Calculated properties

Formula  Symmetry  Method  Remark  Result
Sr$_{2}$ScPd$_{3}$As$_{4}$  P$\bar{4}$m2, #115  r²SCAN  -  shear modulus 28.7 GPa; Young's modulus 77.3 GPa; Poisson ratio 0.35; density 6.67 g/cm³; hydrostatic bulk modulus 84.9 GPa; universal anisotropy index 0.19
Ga$_{2}$P$_{3}$O$_{9}$F$_{3}$  P6$_{3}$/m, #176  r²SCAN  -  bulk modulus 34 GPa
ZrFeRhSi$_{2}$  I$\bar{4}$m2, #119  r²SCAN  -  volume 15 Å³ per atom
La4PdCu  P4/mcc  r²SCAN  -  shear modulus 10.2 GPa; Young's modulus 28.5 GPa; Poisson ratio 0.39; density 6.90 g/cm³; hydrostatic bulk modulus 42.5 GPa; universal anisotropy index 0.62
Hg3MnS4  Pmn21  r2SCAN+rVV10  -  nearest neighbours (Mn–S) 2.39 Å; nearest neighbours (Hg–S) 2.55 Å
SrMg$_{5}$Sn$_{2}$  Immm, #71  r²SCAN  -  unscreened plasma energy of free electrons 2.59 eV; least unscreened plasma energy over polarisations 2.27 eV; lowest plasmon 11.70 eV; sunlight absorbed by an opaque piece 43 %; daylight through a 10 nm film 15 %; width of hyperbolic range 0.00 eV
La2Sc2BiSb  I4mm  r2SCAN+rVV10  -  bulk modulus 62 GPa
ordered SrIn$_{0.75}$Al$_{0.25}$  Pmm2, #25  r²SCAN  metallic, and in good metals electrons carry most of the heat  bulk over shear modulus 1.48; longitudinal sound speed 3.56 km/s; transverse sound speed 2.13 km/s; mean sound speed 2.35 km/s; Debye temperature 214 K; minimum lattice thermal conductivity 0.41 W/(m K)
Ca$_{3}$PtGe$_{3}$  C2/m, #12  r²SCAN  -  interband ε2 (0.5 eV) 20; interband ε2 (0.75 eV) 15; interband ε2 (1 eV) 15; interband ε2 (1.25 eV) 12; interband ε2 (1.5 eV) 11; interband ε2 (2 eV) 12
Ti$_{3}$GeN  Cmcm, #63  r²SCAN  -  unscreened plasma energy of free electrons 3.26 eV; least unscreened plasma energy over polarisations 2.20 eV; lowest plasmon 16.83 eV; sunlight absorbed by an opaque piece 46 %; daylight through a 10 nm film 29 %; width of hyperbolic range 0.00 eV
BaRh$_{2}$Si$_{9}$  C2/c, #15  r²SCAN  -  nearest neighbours (Si–Si) 2.35 Å; nearest neighbours (Rh–Si) 2.40 Å; nearest neighbours (Ba–Si) 3.28 Å
RaTiF6  R-3m  r2SCAN + SOC  -  valence spin splitting 0.00 meV; valence spin splitting coefficient α 0.00 eV Å; conduction spin splitting 0.00 meV; conduction spin splitting coefficient α 0.00 eV Å
ScZr$_{2}$NiCu$_{2}$In$_{3}$  Amm2, #38  r²SCAN  -  hydrostatic bulk modulus 115 GPa
Sc$_{2}$ZnSb  Amm2, #38  r²SCAN  -  mean Bader charge (Sc) 1.46 e; mean Bader charge (Zn) -1.21 e; mean Bader charge (Sb) -1.71 e
Sc5P4S  I4/m  r²SCAN  -  shear modulus 74.0 GPa; Young's modulus 179 GPa; Poisson ratio 0.21; density 3.40 g/cm³; hydrostatic bulk modulus 104 GPa; universal anisotropy index 0.27
Rb$_{2}$Cu$_{2}$NpTe$_{4}$  C2/m, #12  r2SCAN+rVV10  -  electron density of states mass 4.5 m_e; effective density of conduction states at 300 K 2.4e+20 per cm³; distance to the next conduction band of its spin 0.04 eV; hole mass 0.98 m_e; hole density of states mass 3.6 m_e; effective density of valence states at 300 K 1.7e+20 per cm³